the aqueous cleavage of the Si-Si bond of SiH(OH)-SiH2 in the ring SiH(OH)(SiH2)3 (a cluster model of amorphous silicon) by OH⁻ (3 further explicit waters, etchant at 1 mol/L, an alternative to the lowest path found, direct path with no adduct) was studied in DLPNO-CCSD(T)/CBS//B3LYP-D4 plus ωB97M-V/SMD solvation (remark: this method missed its lab check), where its Gibbs free energy barrier at 25 °C (largest rise from the reactants or any preceding minimum) equals 70.9 kJ mol⁻¹.

C adatoms on the Si-terminated (011) surface of MnP-type RhSi (axes b < a < c) (A = 1.58 nm²) was studied in RPBE//rev-vdW-DF2 (remark: not checked against measurements; the surface itself rearranges; at best metastable in rev-vdW-DF2), where its average formation energy per adsorbate at a coverage of 10.7 nm⁻², relative to gas-phase CH₄ and H₂ equals 3.31 eV.

Within PBEsol ΔSCF on r2SCAN+rVV10 geometries, a surface O atom (bonded to Si; accepting an H bond from N, accepting an H bond from O; 0.1 Å above the adsorbate-free surface's top heavy atom) beside intact adsorbed HNMe2 on α-quartz SiO₂(0001) with a geminal silanol density of 9.7 nm⁻² (adsorbed at an areal density of 0.70/nm²) (remark: its lab check passed, but had no case like this) is found to have an O 1s binding energy (referenced to the vacuum level of the adsorbate-free surface, calibrated to one measured line) of 536.29 eV and a XPS chemical shift of O 1s from the substrate component of -1.68 eV.

An In atom (neighbours O at 2.07, 2.09, 2.17, 2.18 and 2.30 Å; nearest metal In at 3.14 Å; 5.12 Å from the defect) at an O vacancy holding one H (charge 0; as H on metal; the missing O was bonded to 3 In; nearest metals In at 1.6 Å, In at 2.1 Å, In at 2.4 Å, In at 3.1 Å and In at 3.8 Å) in In₂O₃ (amorphous) was studied in HSE06 on r2SCAN geometries (remark: a learned potential made the glass; this form is never the stable one in HSE06), where its l = 0 component of the spin population in the atom's PAW augmentation sphere equals 0.004 electrons, its p contribution to the atom's net spin in its projector augmented-wave (PAW) sphere equals 0.002 electrons and its d-projected spin population within the atomic PAW sphere equals 0.001 electrons.

substitutional V on the Nb site at the 180° (112̄0) domain wall of LiNbO₃ (R3c) (Y-wall geometry, charge state 0, defect at (0, 0, 0) in the paraelectric parent's rhombohedral setting, one defect per 82 Å² of wall area) was studied in LDA on r2SCAN+rVV10 geometries (remark: not checked against measurements), where its defect–wall interaction energy, with attraction counted as positive equals -0.014 eV and its abs(ΔE) between the two domains equals 0.004 eV.

Within rev-vdW-DF2, D022 TiAl₃ in I4/mmm, #139 is found to have a highest phonon wavenumber, LO-TO splitting not included of 372 1/cm, a zero-point vibrational energy of 0.046 eV per atom and a lattice vibrational entropy at T = 298 K per mol of formula units of 91.6 J/(mol K).

antipolar orthorhombic (Pbca) Hf0.5Zr0.5O2 with Zn on 6.25% of the cation sites and compensating vacancies on 3.12% of the O sites (stress-free, one quasi-random Hf15Zr15Zn2O62 cell) was studied in HSE06 on r2SCAN+rVV10 geometries (remark: not checked against measurements), where its HOMO energy relative to the polar Pca2_1 phase, anion-aligned equals -0.14 eV and its ΔE_CBM vs polar Pca21 phase (anion alignment) equals -0.07 eV.

GaCl₃ adsorbed on the bare a-InGaZnO₄ surface (a = amorphous) (molecular adsorbate, areal density 0.86 nm⁻²) was studied in r2SCAN+rVV10 (remark: partly dissociated, with a bond stretched by over 18%; one small patch, and a learned potential made the glass), where its slab deformation energy equals 1.03 eV, its distortion energy of the adsorbate, E_dist,ads equals 2.63 eV, its interaction term of the adsorption energy, with adsorbate and surface in their deformed geometries equals -6.87 eV, its non-local van der Waals contribution to the adsorption energy equals -0.45 eV, its zero-point energy change upon adsorption (ΔZPE) equals 0.03 eV and its highest adsorbate harmonic frequency equals 402 1/cm.